## low quartz (silica), pair made of a N-for-O substitution and an As-for-Si substitution (N_O–As_Si), charge -1, spin 1/2, about C1 symmetry, nucleus: As with 1 N at 1.70 Å and 3 O at 1.80 to 1.95 Å, part of the defect and with the most spin
PBEsol on HSE06 geometries results
remark: this charge is never the stable one; the isotropic part lacks core polarization; in a test radical the isotropic part was over 25% off the all-electron value
isotropic part of the ⁷⁵As hyperfine interaction: 3437 MHz
axial component T of the As-75 hyperfine tensor (A∥ = a_iso + 2T): 82.3 MHz

## amorphous Al2O3 MIM capacitor with Ru(0001) electrodes, Al atom (bonded to 3 O at 1.77 to 1.85 Å and 2 Ru at 2.52 to 2.92 Å; 2.3 Å into the amorphous Al2O3 from the electrode's outer plane) in a stack
PBEsol ΔSCF on r2SCAN geometries results
remark: atoms' shifts narrowly missed their lab check; one small model of the interface; the stack has a lower, rebuilt form; the shift's zero is unsure by a few tenths of an eV; the frozen core made Al's shifts 12% off in test molecules
Al 2p XPS chemical shift referenced to the average binding energy of amorphous Al2O3 sites 3 to 5.5 Å from the metal: -0.90 eV
initial-state contribution to the Al 2p core-level shift relative to the mean line in the amorphous Al2O3 at 3 to 5.5 Å from the metal: 0.07 eV
final-state contribution to the Al 2p core-level shift relative to the mean line in amorphous Al2O3 3 to 5.5 Å from the metal: -0.97 eV

## amorphous InGaZnO4 (cooled at 3 K/ps), O atom (bonded to 2 Ga and 1 Zn; 1.51 Å from the defect) at interstitial H (charge -1; as a hydroxyl; nearest metals Ga at 2.4 Å, Zn at 2.6 Å, Ga at 2.6 Å, In at 2.7 Å and In at 2.9 Å)
LAK on r2SCAN geometries results
remark: such values missed their lab check; a learned potential made the glass; metals trap two of the electrons, and in HSE06 such forms are almost never as stable as charge +1; includes a lasting rearrangement of the glass
¹⁷O quadrupolar coupling constant C_Q: 3.55 MHz

## a-GaZnO (Ga:Zn = 1:5), Zn atom (bonded to 3 O and 1 H; to 4 O without the defect; 1.76 Å from the defect) at interstitial H (charge -1; as H on metal; nearest metals Zn at 1.7 Å, Zn at 1.8 Å, Zn at 2.6 Å, Zn at 3.3 Å and Zn at 3.3 Å)
LAK on r2SCAN geometries results
remark: such values missed their lab check; a learned potential made the glass; usually not the lowest form at this charge
⁶⁷Zn quadrupolar coupling constant C_Q: -22.4 MHz

## amorphous phase of Y2Si2O7, reaction Y-O + HF → Y-F + H-O of one molecule with one Y-O bond, single representative site, r(Y–O) = 2.22 Å, 7 O on the attacked Y, 1 Si + 2 Y on the leaving O, angles to the bond 100°/131°
PBE0-D3(BJ) on r2SCAN+rVV10 geometries results
remark: a learned potential made the glass; the molecule falls apart with no barrier; the attacked bond doesn't fully break
calculated E_g(Γ) of the product cell: 6.66 eV

## bare Ru(0001), tetrakis(dimethylamido)hafnium adsorbed on a full inhibitor layer of aniline (bound by aniline → C6H6N* + ½ H2; 1.9 per nm²), less one molecule per cell,, 1.57 nm² cell
transition-state theory on optB88-vdW//r2SCAN+rVV10 results
remark: not checked against measurements; with estimated vibrations
Arrhenius activation energy for molecular desorption (250 °C): 2.44 eV
log10 of the molecular desorption rate constant in s⁻¹ at 150 °C: -5.5
log10 of the molecular desorption rate constant in s⁻¹ at 250 °C: 0.1
log10 of the molecular desorption rate constant in s⁻¹ at 350 °C: 3.8

## titanium disilicide (space group No. 70), Au impurity, rich limits from the elemental reference phases or the onset of spontaneous vacancy formation, neglecting secondary compound phases
PBEsol on r2SCAN geometries results
remark: not checked against measurements
Q_int (equilibrium, Ti-rich, from the most stable site): 3.46 eV
Q_int (equilibrium, Si-rich, from the most stable site): 3.35 eV

## the gas-phase reaction Ru(cyclo[CHCHCHCHN])(EtCp) + Si(OH)(OSiH3)3 → Ru(EtCp)(OH) + Si(OSiH3)3(cyclo[NCHCHCHCH]), second reactant: a molecular model of a lone silanol; surface modeled: silica
ωB97M-V//ωB97X-D3(BJ) results
Eckart-barrier tunneling enhancement factor at the highest saddle point at 100 °C: 1
Eckart-barrier tunneling enhancement factor at the highest saddle point at 200 °C: 1
Eckart-barrier tunneling enhancement factor at the highest saddle point at 300 °C: 1
Eckart-barrier tunneling enhancement factor at the highest saddle point at 400 °C: 1

## otherwise clean Si(001)-2×1, strained by +1.5% in its plane, reaction SiH2* → SiH* + H* (decomposition of an adsorbed fragment; the group's H moves to a surface Si atom that is two bonds from its site) bridging the two atoms of one dimer (Si and Si), 2.44 nm² cell
HSE06-D3(BJ)//r2SCAN+rVV10 results
remark: r2SCAN+rVV10 missed its lab check on barriers; the path was followed in a higher electronic state
E_act: 1.36 eV
activation energy of the reverse reaction: 1.22 eV

## β-Ga2O3 (space group C2/m), vacancy of Ga, charge +2, spin 3/2, on the Ga site with 4 O at a mean 1.84 Å, about C1 symmetry, nucleus: O with 3 Ga at 1.87 to 2.01 Å, 4.83 Å from the atom with the most spin, mean of 2 alike
r2SCAN on HSE06 geometries results
remark: a lower, rearranged state exists; the state is in doubt; the ground state is unsure
¹⁷O C_Q: -4.85 MHz
net spin within the atom's Voronoi cell: 0.460 electrons

## polar AbA BcB configuration of parallel bilayer WSe2, +2% in-plane biaxial strain, sites labeled bottom to top, uppercase for anions and lowercase for cations
optB86b-vdW results
remark: not checked against measurements
E_VBM − E_vac (top side): -5.108 eV
conduction band minimum relative to the top vacuum level: -4.021 eV

## amorphous carbon-doped silicon oxide (SiCOH) with a methyl/Si molar ratio of two thirds (represented by Si27C18O45H54), reaction Si-O + H2S → Si-SH + H-O of one molecule with one Si-O bond, arithmetic mean across 3 typical bonds
r2SCAN on r2SCAN+rVV10 geometries results
remark: barely checked against measurements; the glass is a bond-switching model; probably about 0.2 eV too low, to judge by coupled cluster on molecules
TS energy (relative to the isolated molecule and bare glass): 2.20 eV
reaction barrier measured from the molecule's most stable state beside the bond: 2.18 eV

## lone Ag adatom at a B-type step edge on the Ag(111) surface
transition-state theory on r2SCAN+rVV10 results
remark: this method missed its lab check on barriers
per-path rate constant for hopping along the foot of the step at 25 °C: 5.7e+06 s⁻¹
per-path rate constant for hopping along the foot of the step at 100 °C: 7.1e+07 s⁻¹
per-path rate constant for hopping along the foot of the step at 250 °C: 1.2e+09 s⁻¹
per-path rate constant for hopping along the foot of the step at 400 °C: 6.1e+09 s⁻¹

## gaseous CH3OSi(OCH3)(SiH3)OCH3
ωB97X-D3(BJ) results
molecular dipole moment: 1.58 D

## ditantalum nitride (space group No. 162), Co-for-Ta substitution (Co_Ta), rich limits from the elemental reference phases or the onset of spontaneous vacancy formation, neglecting secondary compound phases
PBEsol on r2SCAN geometries results
remark: not checked against measurements
Co impurity formation energy in the Ta-rich limit, referenced to bulk Co: 2.43 eV
Co impurity formation energy in the N-rich limit, referenced to bulk Co: 0.84 eV

## amorphous In-Ga-Zn-O (In:Ga:Zn = 3:1:2), O atom (bonded to 2 In and 2 Zn; to 3 In and 1 Zn without the defect; 2.13 Å from the defect) at an O vacancy holding one H (charge +1; as H on metal; the missing O was bonded to 2 In and 2 Zn; nearest metals Zn at 1.8 Å, In at 2.1 Å, In at 2.5 Å, Zn at 2.6 Å and In at 3.1 Å)
r2SCAN results
remark: not checked against measurements; a learned potential made the glass; without the cell's charged background, about 0.2 eV higher per unit of positive charge; with the core hole its sign may differ
initial-state O 1s core-level binding energy shift relative to the O average in the defect-free film: 0.45 eV
initial-state O 1s core-level binding energy shift relative to the same atom in the defect-free structure: 0.39 eV